DFT results

## NiPtSi (F-43m, #216)
PBEsol results
DOS within ~0.2 eV of EF: 0.598 states/eV per atom
mean magnitude of the group velocity on the Fermi surface: 6.765 10⁵ m/s

## PbZrBa₂O₆ (I4/m, #87)
PBEsol results
E_f: -2.59 eV/atom

## YAgO₂ (P6₃/mmc, #194), -1.5% biaxial strain in the (11-20) plane
PBEsol results
minimum optical phonon frequency ω_min at the Γ point (imaginary modes negative): 17.31 cm-1
average high-frequency dielectric constant: 5.169
long-wavelength refractive index n∞ averaged over polarisation directions: 2.273

## Al₃GaS₆ (R3, #146), +0.8% biaxial strain in the (0001) plane
PBE results
remark: without LO-TO splitting
ω_max(Γ): 377 cm-1

## NiMnS₂ (R-3m, #166)
PBE results
remark: doubtful
net magnetization: 0.75 μ_B/atom

## TiCrC2 (R-3m), +1% biaxial strain in the (0001) plane
PBEsol results
unit cell dimension a: 2.959 angstrom
cell length c: 14.34 angstrom
ρ: 5.675 g/cm3
mean nearest-neighbour distance: 2.067 angstrom
distance from titanium to the closest atom in its first coordination shell: 2.123 angstrom
first-shell Ti bond distance (max.): 2.123 angstrom

## Ga₂In₂N₃Sb (Pm, #6)
PBE+D3(BJ) results
DOS within ~0.2 eV of EF: 0.146 states/eV per atom

## LuAl3O6 (R3), -1.6% uniaxial strain along [1-100]
PET-MAD-S 1.6+D3(BJ) (machine-learned potential) results
average volume per atom: 9.4 Å³/atom

## AlBP2 (Pmm2)
rSCAN results
electron effective mass m*: 0.42 m₀

## NiCo₄Si₁₀ (C2/m, #12), -1.2% uniaxial strain along [010]
PBE results
first-shell Ni bond distance (max.): 2.359 angstrom
mean transverse strain ε_trans: 0.391 %

## Zn₂Mg₂SeTe₃ (Fmm2, #42), -0.5% uniaxial strain along [100]
HSE06@PBE results
calculated E_gap: 2.29 eV

## NbTaO₅ (Pmn2₁, #31), -1.5% biaxial strain in the (001) plane
PBEsol results
average volume per atom: 13.6 Å³/atom

## Al₃B₃N₅As (Amm2, #38)
r²SCAN results
average volume per atom: 11.5 Å³/atom

## NbYCa₂O₆ (Cc, #9)
r²SCAN results
E_f: -3.30 eV/atom

## NiBNP (P-6m2, #187), +2.4% biaxial strain in the (0001) plane
r²SCAN results
DOS within ~0.2 eV of EF: 0.531 states/eV per atom

## CuPtHf₂ (P4/mmm, #123)
PBE results
minimum optical phonon frequency ω_min at the Γ point (imaginary modes negative): 80.61 cm-1

## Ca3W2O9 (R-3c)
PBE results
hole conductivity effective mass (directional harmonic mean): 5.138 m₀

## Ag₂HfBaSb₄ (P4mm, #99)
PBEsol results
DOS within ~0.2 eV of EF: 0.402 states/eV per atom

## VLiF₃ (P6₃/mmc, #194), on the lattice of LiTaF3
HSE06 results
highest spin moment of any atom: 2.321 μB

## AlBiSc₂O₆ (P-6m2, #187)
PBEsol results
hole conductivity effective mass (directional harmonic mean): 0.924 m₀

## Re₇Mo₃ (P3m1, #156), at 5 GPa
PBEsol results
unit cell dimension a: 2.740 angstrom
cell length c: 22.55 angstrom
ρ: 18.02 g/cm3
mean nearest-neighbour distance: 2.708 angstrom
distance from molybdenum to the closest atom in its first coordination shell: 2.740 angstrom
first-shell Mo bond distance (max.): 2.873 angstrom

## In₂Ru₃Mn₃C₂ (P-4m2, #115)
MACE-MPA-0 (machine-learned potential) results
remark: without LO-TO splitting
ω_max(Γ): 492 cm-1

## 15R-SiC (R3m), +1.2% biaxial strain in the (0001) plane
LDA results
hole conductivity effective mass (directional harmonic mean): 0.541 m₀
expt.: SiC (6H, P63mc): hole mass 1 m_e (p-type, Hall measurements)

## CrC (Fm-3m, #225)
PBE results
K0: 241 GPa

## BiNbLi₂O₆ (R3, #146)
SevenNet-l3i5 (machine-learned potential) results
polycrystalline shear modulus in the Voigt-Reuss-Hill approximation: 19.00 GPa
aggregate Young's modulus Y (VRH): 52.11 GPa
elastic stiffness coefficient c11: 156.2 GPa
elastic stiffness coefficient c12: 85.04 GPa
elastic stiffness coefficient c13: 20.36 GPa
elastic stiffness coefficient c33: 91.72 GPa

## GeS, free-standing 2D crystal
HSE06@PBE results
calculated Eg (direct): 2.048 eV

## Mg3ZnO4 (P4/mmm)
revPBE+U results
energy per atom referenced to the R-3m structure: -2.77 meV atom⁻¹

## Ba2ZrSnO6 (P4/mmm), +1.5% biaxial strain in the (100) plane
PBEsol results
E_strained − E_unstrained: 6.207 meV atom⁻¹
mean in-plane normal stress in the tension-positive convention: 4.699 GPa

## HfTiO4 (P-4m2)
PBE results
calculated E_gap: 2.37 eV
expt.: HfTiO4 (orthorhombic, Pbcn): optical gap 3.42 eV (film, annealed, indirect allowed transition, XPS Hf:Ti 0.38:0.62, optical absorption)

## CrTiHf₂N₄ (P2/m, #10)
PBE results
net magnetization: 0.00 μ_B/atom

## Pd₂CaGe₂ (I4/mmm, #139), +1.5% biaxial strain in the (001) plane
SCAN results
DOS within ~0.2 eV of EF: 0.494 states/eV per atom

## ZnGeAs2 (R3m)
PBE+rVV10L results
E_f: -0.07 eV/atom
expt.: ZnGeAs2 (I-42d): formation enthalpy -73.2 kJ/mol